C8H7PO2 (P21) by r2SCAN meta-GGA (remark: doubtful) => orientationally averaged effective hole mass (harmonic average) 9.214 m_0